{"formula": "CoHf2", "sg": "Fm-3m", "xc": "SevenNet-0 (machine-learned potential)", "Voigt–Reuss–Hill shear modulus [GPa]": 10.54, "Young's modulus (Voigt–Reuss–Hill average) [GPa]": 30.80, "elastic stiffness constant C11 [GPa]": 197.6, "elastic stiffness constant C12 [GPa]": 99.94, "elastic stiffness constant C44 [GPa]": 0.69, "Poisson's ratio (Hill)": 0.461}
{"formula": "Al8NiCuMo2", "sg": "P4/mmm, #123", "case": "-2.4% biaxial strain parallel to (100)", "xc": "DFT (PBEsol)", "volume [Å^3/atom]": 16.7}